First-principles data

| compound | system | functional | remark | result |
|---|---|---|---|---|
| α-quartz SiO2(0001) with 9.7 geminal silanols per nm² | etch step (*O)2Si(OH)2 + COF2(g) → (*O)2SiF(OH) + COF(OH)(g) (COF2 replacing OH), 1.44 nm² cell | r²SCAN+rVV10 | this method missed its lab check on barriers | activation barrier (from the adsorbed state) 1.06 eV; transition-state energy (relative to the separated reactants) 0.71 eV; reverse barrier (from the adsorbed products) 2.01 eV; overall barrier (largest rise from any state to a later one, desorption included) 1.06 eV |
| (OH + H)/Si0.5Ge0.5(100) (one Si–OH and one Ge–H per dimer, alternate sides of the row) | etch step (*Ge)(*GeH)(*Si)Si(OH) + HCl(g) → (*Ge)(*GeH)SiCl(OH) + *SiH (HCl breaking the Si-Si back bond), at the Si that starts bonded to O at 1.66, Si at 2.36, Ge at 2.40 and Ge at 2.47 Å, whose 2.36 Å bond breaks, 1.22 nm² cell | HSE06-D3(BJ)//r²SCAN+rVV10 | r2SCAN+rVV10 missed its lab check on barriers; a lower path may exist; one random arrangement of the alloy | activation barrier (from the adsorbed state) 1.51 eV; transition-state energy (relative to the separated reactants) 1.01 eV; reverse barrier 1.55 eV |
| bare GaN(10-10) slab | etch step *NH + HF(g) → F (on 1 Ga) + *NH-H (HF splitting its H-F bond; once the site has reacted with 1 HF), 0.99 nm² cell | RPBE//r²SCAN+rVV10 | not checked against measurements; a higher saddle may lie on the way | activation barrier (from the adsorbed state) 0.92 eV; transition-state energy (relative to the separated reactants) 0.26 eV; reverse barrier 1.21 eV |
| H12Si108 model of a-Si:H with 10% H | reaction Si-H + H2O → Si-OH + H2 of one molecule with one Si-H bond, mean over 3 typical bonds | r²SCAN on r²SCAN+rVV10 geometries | barely checked against measurements; a learned potential made the glass; probably about 0.2 eV too low, to judge by coupled cluster on molecules | activation barrier (from the molecule's lowest state beside the bond) 1.17 eV |
| non-crystalline Si3N4 with 4.3 surface NH2 and 4.3 surface NH per square nanometer | reaction N-H* + MoCl5 → N-MoCl4* + HCl at a full inhibitor layer of benzoic acid (bound by PhCOOH + NH2* → C7H5O2* + NH3; 4.3 per nm²), 1.16 nm² cell | HSE06-D3(BJ)//r²SCAN+rVV10 | not checked against measurements; a higher saddle may lie on the way; an unconfirmed saddle; its edge-sharing tetrahedra may be unusually reactive; its electronic state is in doubt; one patch of a glass that a learned potential made; the slab has a lower form | activation barrier (from the adsorbed state) 2.13 eV |
| Si(100)-(2×1):I with one I on each dimer atom | etch step (*Si)2(*SiI)SiI + HI(g) → (*Si)2SiI2 + *SiHI (HI breaking the Si-Si dimer bond), 1.18 nm² cell | HSE06-D3(BJ)//r²SCAN+rVV10 with a ωB97M-V cluster correction | r2SCAN+rVV10 missed its lab check on barriers; a lower path may exist; includes the strain of a crowded layer | activation barrier (from the adsorbed state) 2.64 eV; transition-state energy (relative to the separated reactants) 2.40 eV; overall barrier (largest rise from any state to a later one) 2.64 eV |
| fluorinated monoclinic HfO2(-111), with 18.3 F per nm² | ligand transfer F* + AlH(CH3)2 → H* + AlF(CH3)2, which hands H to a top Hf atom (originally bonded to 5 F and 3 O), 1.31 nm² cell | ωB97M-V//r²SCAN+rVV10 | r2SCAN+rVV10 missed its lab check on barriers; a lower path may exist; other bonds change too; the starting site has a lower form; the surface is metastable, as it has a lower form | activation barrier (from the adsorbed state) 1.07 eV; transition-state energy (relative to the separated reactants) -0.68 eV; reverse barrier (from the adsorbed products) 1.76 eV; overall barrier (largest rise from any state to a later one, desorption included) 2.46 eV |
| otherwise hydrogen-terminated 4H-SiC(000-1) surface with steps one bilayer high | reaction C2H2(g) → C2H2* (addition to dangling bonds; one C atom bonds to the bare site) at a bare Si atom at a step's edge, a neighbouring Si bears H, 2.62 nm² cell | HSE06-D3(BJ)//r²SCAN+rVV10 | r2SCAN+rVV10 missed its lab check on barriers; a lower path may exist | activation barrier (from the adsorbed state) 0.14 eV; transition-state energy (relative to the separated reactants) -0.16 eV; reverse barrier 1.21 eV; overall barrier (largest rise from any state to a later one) 0.14 eV |
| TiN(111) capped by 1 ML O in the next-layer N positions, with one in three O bearing H | reaction Ru(chd)(CO)3 → Ru(chd)(CO)2* + CO (Ru(chd)(CO)3 = tricarbonyl(1,3-cyclohexadiene)ruthenium), 0.93 nm² cell | optB88-vdW//r²SCAN+rVV10 | r2SCAN+rVV10 missed its lab check on barriers | activation barrier (from the adsorbed state) 1.57 eV; transition-state energy (relative to the separated reactants) 0.61 eV |
| OH-terminated amorphous Al2O3 (7.2 OH nm⁻²) | reaction AcOH → OAc* + H* (by O-H scission; AcOH = acetic acid), 1.11 nm² cell | ωB97M-V//r²SCAN+rVV10 | r2SCAN+rVV10 missed its lab check on barriers; includes a surface proton's move; one patch of a glass that a learned potential made; the slab has a lower form | activation barrier (from the adsorbed state) 0.37 eV |
| (2×1) phase of H-covered Ge(001) | reaction GeH4(g) + H* → GeH3* + H2(g) (exchange with a surface group; the molecule's Ge atom gives one of its own H atoms to the leaving group, and takes the surface's) at a surface Ge atom, 2.56 nm² cell | r²SCAN+rVV10 | not checked against measurements; a lower path may exist | activation barrier (from the adsorbed state) 2.08 eV; transition-state energy (relative to the separated reactants) 1.87 eV; reverse barrier (from the adsorbed products) 2.35 eV; overall barrier (largest rise from any state to a later one, desorption included) 2.08 eV |
| amorphous InGaZnO4 (6.9 OH/nm²) | etch step HCl(g) → Cl (held as an anion, near the surface but with no covalent bond to it) + H (on 1 O) (HCl splitting its H-Cl bond, starting over Ga and O), 1.16 nm² cell | r²SCAN+rVV10 | not checked against measurements; a lower path may exist; no saddle was found; one patch of a glass that a learned potential made; the surface is metastable, as it has a lower form | activation barrier (from the start of the path) 0.00 eV |
| LaF3(0001) | ligand transfer F* + Hacac → acac* + HF, which hands acac to a top La atom (originally bonded to 9 F), 1.33 nm² cell | r²SCAN+rVV10 | this method missed its lab check on barriers; a higher saddle may lie on the way; a lower path may exist; other bonds change too | activation barrier (from the adsorbed state) 1.05 eV; transition-state energy (relative to the separated reactants) -0.25 eV; reverse barrier (from the adsorbed products) 0.18 eV |
| clean Ru(0001) | reaction Si(OH)(OtBu)3 → Si(OtBu)3* + OH* (Si(OH)(OtBu)3 = tris(tert-butoxy)(hydroxy)silane), 1.01 nm² cell | RPBE//r²SCAN+rVV10 | r2SCAN+rVV10 missed its lab check on barriers; a lower path may exist; crowded by its periodic images | activation barrier (from the adsorbed state) 1.91 eV; transition-state energy (relative to the separated reactants) 2.56 eV |
| porous organosilicate glass (SiCOH) with two methyl groups to three Si (modelled as Si27C18O45H54) | reaction Si-O + H2 → Si-H + H-O of one molecule with one Si-O bond, at the bond with the lowest transition state found | r²SCAN on r²SCAN+rVV10 geometries | barely checked against measurements; the glass is a bond-switching model; probably about 0.2 eV too low, to judge by coupled cluster on molecules | activation barrier (from the molecule's lowest state beside the bond) 2.44 eV |
| clean (101) surface of TiO2 (anatase, I4_1/amd) | etch step SOCl2(g) → Cl (on 1 Ti) + SOCl (on 1 O and 1 Ti) (SOCl2 breaking its S-Cl bond), 1.16 nm² cell | rev-vdW-DF2//r²SCAN+rVV10 | not checked against measurements | activation barrier (from the adsorbed state) 0.39 eV; transition-state energy (relative to the separated reactants) -0.31 eV; reverse barrier 0.74 eV; overall barrier (largest rise from any state to a later one) 0.39 eV |